{"formula": "Fe6CoPd", "sg": "Amm2", "xc": "PET-OMat-S (machine-learned potential)", "polycrystalline shear modulus in the Voigt-Reuss-Hill approximation [GPa]": 71.43, "Young's modulus (Voigt–Reuss–Hill average) [GPa]": 188.2, "Poisson's ratio (Hill)": 0.317, "polycrystalline P-wave velocity [km/s]": 5.609, "polycrystalline transverse sound velocity [km/s]": 2.903, "Debye temperature from elastic constants [K]": 419.6}
{"formula": "YGa2N3", "sg": "Immm", "xc": "PET-OMAD-S (machine-learned potential)", "polycrystalline shear modulus in the Voigt-Reuss-Hill approximation [GPa]": 81.41, "Young's modulus (Voigt–Reuss–Hill average) [GPa]": 213.8, "Poisson's ratio (Hill)": 0.313, "polycrystalline P-wave velocity [km/s]": 6.687, "polycrystalline transverse sound velocity [km/s]": 3.488, "Debye temperature from elastic constants [K]": 519.6}
{"formula": "zirconium silicate", "sg": "F-43m", "xc": "r2SCAN", "polycrystalline shear modulus in the Voigt-Reuss-Hill approximation [GPa]": 20.95, "Young's modulus (Voigt–Reuss–Hill average) [GPa]": 59.11, "experiment": "ZrSiO4 (phase not stated): shear modulus 109 GPa (isotropic average); ZrSiO4 (zircon, I41/amd): Young's modulus 165 GPa (ceramic, 298 K)"}
{"formula": "Na2Ag2SeTe", "sg": "P4mm", "xc": "PET-MAD-S 1.6 (machine-learned potential)", "polycrystalline shear modulus in the Voigt-Reuss-Hill approximation [GPa]": 14.62, "Young's modulus (Voigt–Reuss–Hill average) [GPa]": 38.46, "C11 [GPa]": 63.74, "C12 [GPa]": 13.31, "C13 [GPa]": 25.74, "C33 [GPa]": 55.86}
{"formula": "Pt8Ga2Te", "sg": "P4/mmm", "xc": "SevenNet-0 (machine-learned potential)", "polycrystalline shear modulus in the Voigt-Reuss-Hill approximation [GPa]": 26.74, "Young's modulus (Voigt–Reuss–Hill average) [GPa]": 76.05, "C11 [GPa]": 207.8, "C12 [GPa]": 152.8, "C13 [GPa]": 139.6, "C33 [GPa]": 193.4}
{"formula": "GeHf2C2Sn", "sg": "P3m1", "xc": "PET-MAD-S 1.6 (machine-learned potential)", "polycrystalline shear modulus in the Voigt-Reuss-Hill approximation [GPa]": 36.14, "Young's modulus (Voigt–Reuss–Hill average) [GPa]": 98.00, "C11 [GPa]": 155.3, "C12 [GPa]": 78.91, "C13 [GPa]": 93.63, "C33 [GPa]": 185.7}
{"formula": "GaAlSb2", "sg": "P-4m2", "xc": "PET-OMAD-S (machine-learned potential)", "polycrystalline shear modulus in the Voigt-Reuss-Hill approximation [GPa]": 27.75, "Young's modulus (Voigt–Reuss–Hill average) [GPa]": 69.77, "C11 [GPa]": 90.02, "C12 [GPa]": 17.86, "C13 [GPa]": 35.44, "C33 [GPa]": 73.44}
{"formula": "Ag3Cu3Al2", "sg": "R-3m", "xc": "MACE-MPA-0 (machine-learned potential)", "polycrystalline shear modulus in the Voigt-Reuss-Hill approximation [GPa]": 23.51, "Young's modulus (Voigt–Reuss–Hill average) [GPa]": 65.78, "C11 [GPa]": 177.5, "C12 [GPa]": 81.61, "C13 [GPa]": 67.47, "C33 [GPa]": 192.2}
{"formula": "germanium monoxide", "sg": "Fm-3m", "xc": "MACE-MPA-0 (machine-learned potential)", "polycrystalline shear modulus in the Voigt-Reuss-Hill approximation [GPa]": 37.46, "Young's modulus (Voigt–Reuss–Hill average) [GPa]": 105.1, "C11 [GPa]": 275.5, "C12 [GPa]": 134.2, "C44 [GPa]": 23.78, "Poisson's ratio (Hill)": 0.403}
{"formula": "Mo4AlCP2", "sg": "P-3m1", "xc": "SevenNet-0 (machine-learned potential)", "polycrystalline shear modulus in the Voigt-Reuss-Hill approximation [GPa]": 48.44, "Young's modulus (Voigt–Reuss–Hill average) [GPa]": 134.6, "C11 [GPa]": 253.9, "C12 [GPa]": 172.0, "C13 [GPa]": 167.0, "C33 [GPa]": 316.7}
{"formula": "copper(I) chloride", "sg": "P63mc", "case": "on the lattice of CuBr", "xc": "GFN1-xTB (tight binding)", "polycrystalline shear modulus in the Voigt-Reuss-Hill approximation [GPa]": 16.58, "Young's modulus (Voigt–Reuss–Hill average) [GPa]": 41.44, "C11 [GPa]": 51.26, "C12 [GPa]": 17.65, "C13 [GPa]": 13.39, "experiment": "unstrained CuCl (F-43m): Young's modulus 24.8 GPa; unstrained CuCl (zincblende, F-43m): shear modulus 8.78 GPa (Hill average from single-crystal stiffnesses, ultrasonic pulse)"}
{"formula": "RhCo2Ag", "sg": "P3m1", "xc": "PET-OMat-S (machine-learned potential)", "polycrystalline shear modulus in the Voigt-Reuss-Hill approximation [GPa]": 64.53, "Young's modulus (Voigt–Reuss–Hill average) [GPa]": 170.6, "C11 [GPa]": 278.3, "C12 [GPa]": 126.5, "C13 [GPa]": 92.17, "C33 [GPa]": 263.0}
{"formula": "Hg4S3Te", "sg": "P3m1", "xc": "Stillinger-Weber (force field)", "polycrystalline shear modulus in the Voigt-Reuss-Hill approximation [GPa]": 19.12, "Young's modulus (Voigt–Reuss–Hill average) [GPa]": 51.82, "C11 [GPa]": 83.46, "C12 [GPa]": 47.63, "C13 [GPa]": 45.03, "C33 [GPa]": 94.16}
{"formula": "scandium antimonide", "sg": "P63/mmc", "xc": "PET-OMat-S (machine-learned potential)", "polycrystalline shear modulus in the Voigt-Reuss-Hill approximation [GPa]": 11.72, "Young's modulus (Voigt–Reuss–Hill average) [GPa]": 32.69, "Poisson's ratio (Hill)": 0.395}
{"formula": "K5Sr2Bi3", "sg": "I4/mmm", "xc": "MACE-MPA-0 (machine-learned potential)", "polycrystalline shear modulus in the Voigt-Reuss-Hill approximation [GPa]": 8.11, "Young's modulus (Voigt–Reuss–Hill average) [GPa]": 20.42, "C11 [GPa]": 28.83, "C12 [GPa]": 12.04, "C13 [GPa]": 8.51, "C33 [GPa]": 16.93}
{"formula": "Mg2Pd3O8", "sg": "P63mc", "xc": "PBEsol", "polycrystalline shear modulus in the Voigt-Reuss-Hill approximation [GPa]": 52.92, "Young's modulus (Voigt–Reuss–Hill average) [GPa]": 140.5, "C11 [GPa]": 272.3, "C12 [GPa]": 134.1, "C13 [GPa]": 91.70}